Sc₂Pd₃Zn₂ (space group C2/m, monoclinic)
functional: r2SCAN
bare conduction-electron plasma energy E_p: 4.32 eV
minimum unscreened plasma energy over polarizations: 3.71 eV
first (lowest) plasmon energy: 10.87 eV
−ε_1/ε_2 at 633 nm: 0.47
opaque-surface solar absorptance α_sol: 41 %
daylight transmittance of a 10 nm film: 40 %

Zr₆CON (space group P4₂nm, tetragonal)
functional: r2SCAN
bare conduction-electron plasma energy E_p: 3.22 eV
minimum unscreened plasma energy over polarizations: 2.55 eV
first (lowest) plasmon energy: 16.10 eV
opaque-surface solar absorptance α_sol: 49 %
daylight transmittance of a 10 nm film: 33 %
hyperbolic spectral bandwidth Δ(ħω): 0.00 eV

LaMg₃Cu₈ (space group R3m, rhombohedral)
functional: r2SCAN
bare conduction-electron plasma energy E_p: 3.57 eV
minimum unscreened plasma energy over polarizations: 3.06 eV
first (lowest) plasmon energy: 11.44 eV
−ε_1/ε_2 at 633 nm: 0.90
opaque-surface solar absorptance α_sol: 29 %
daylight transmittance of a 10 nm film: 34 %

TaVB (space group Pnma)
functional: r2SCAN
bare conduction-electron plasma energy E_p: 3.49 eV
minimum unscreened plasma energy over polarizations: 2.86 eV
first (lowest) plasmon energy: 22.48 eV
opaque-surface solar absorptance α_sol: 43 %
daylight transmittance of a 10 nm film: 21 %
hyperbolic spectral bandwidth Δ(ħω): 0.00 eV